Computed values

O vacancy with added 2 H near the interface of amorphous Al2O3 on ZnO(11-20), 0.5 Å into the amorphous Al2O3 from interface 1 by HISS (remark: one site in one model; shallow levels aren't counted; the passivant doesn't stay bonded at the defect) → stable defect charge at EF − EV = 0, with EV that of ZnO 4 e, favored charge state under n-type-limit conditions, EF = EC of ZnO 2 e